ferroelectric o-phase (Pca21) Hf₀.₅Zr₀.₅O₂ (001) layer between two grounded W (110) contacts, 8 cation planes, ordered alloy, bcc W strained to the film, abrupt single-domain model, polarization relative to cubic fluorite, pointing from bottom to top, one extra H atom between cation planes 2 and 3 from the bottom, one per 79 Å², neutral cell | r2SCAN+rVV10 (remark: not checked against measurements) | closest H–O separation for the added H after ionic relaxation: 0.97 Å | closest H–Hf separation for the added H after ionic relaxation: 2.42 Å